{"formula": "freestanding (111)-oriented Hf0.5Zr0.5O2 thin film 4 cation layers thick, cut from the ferroelectric orthorhombic Pca2_1 phase", "case": "polar axis c, Hf and Zr in alternate planes, with 1 × (F⁻ added on the positive face and O replaced by F on the negative face) per 45 Å² cell", "xc": "r2SCAN+rVV10", "remark": "not checked against measurements", "avg. bond length (cation layer no. 1 from the +P surface) [angstrom]": 2.123, "avg. bond length (cation layer no. 2 from the +P surface) [angstrom]": 2.138, "avg. bond length (cation layer no. 3 from the +P surface) [angstrom]": 2.139, "avg. bond length (cation layer no. 4 from the +P surface) [angstrom]": 2.115}
{"formula": "vacuum-separated HfO2 (010) slab containing 6 cation planes and constructed from the antipolar orthorhombic structure (space group Pbca)", "case": "indexed on a 10.0 × 5.2 × 5.0 Å cell, at -3% biaxial strain, bare", "xc": "r2SCAN+rVV10", "remark": "not checked against measurements", "bond length averaged over cation layer 1 as counted from each of the two surfaces [angstrom]": 2.030, "bond length averaged over cation layer 2 as counted from each of the two surfaces [angstrom]": 2.108, "bond length averaged over cation layer 3 as counted from each of the two surfaces [angstrom]": 2.114}